Calculated properties

According to HSE03, orthorhombic ordered Sn0.5Ge0.5Se0.5Te0.5 (space group Pmc21, No. 26) ((100) biaxial strain, ε_∥ = +2%, ε_⊥ = 0) has a computed lowest direct bandgap of 1.032 eV.
At the LDA level, trigonal ordered In0.5Al0.5N (space group P3m1, No. 156) (uniaxial strain ∥ [0001]: -1%) shows a computed lowest direct bandgap of 1.216 eV. In experiments on In0.5Al0.5N (alloy, wurtzite, P63mc), the optical gap is 2.56 eV (film, sputtered on sapphire, degenerate n-type 10^20-10^21 cm-3, Burstein-Moss shifted).
At the r²SCAN level, Al2Te3 (space group Cc) shows a computed lowest direct bandgap of 1.798 eV. In the lab, Al2Te3 (wurtzite, P63mc) shows an optical gap of 2.2 eV (300 K).
According to HSE06@PBE, Y3AlN4 (space group P-43m) has a computed lowest direct bandgap of 1.785 eV.
At the GGA-PBE level, orthorhombic Ba3ZrSn2O9 (space group Cmmm, No. 65) ((001) biaxial strain, ε_∥ = -2.25%, ε_⊥ = 0) shows a computed lowest direct bandgap of 2.647 eV.
According to r²SCAN, AgInAsCl (space group I212121) (-1.5% biaxial strain in the (001) plane) has a computed lowest direct bandgap of 0.741 eV.
According to RPBE, orthorhombic BAlNAs (space group Pmc21, No. 26) has a computed lowest direct bandgap of 0.447 eV.
According to HSE06, tetragonal HfSiO4 (space group P-421m, No. 113) (external pressure of 2.5 GPa) has a computed lowest direct bandgap of 4.872 eV.
At the r²SCAN level, orthorhombic ordered Ge0.5Si0.5O2 (space group Cmmm, No. 65) (sheared by +4.5% between the [001] and [010] axes) shows a computed lowest direct bandgap of 4.021 eV.
According to PBE0@PBE, rhombohedral ordered Ga0.5Al0.5N (space group R-3m, No. 166) ((0001) biaxial strain, ε_∥ = +2%, ε_⊥ = 0) has a computed lowest direct bandgap of 4.431 eV.
At the LDA level, Cd2Zn2S3Se (space group P3m1) (-3% biaxial strain in the (0001) plane) shows a computed lowest direct bandgap of 0.804 eV.
At the r²SCAN level, TlGaCl2Br2 (space group C2/m) shows a computed lowest direct bandgap of 2.338 eV.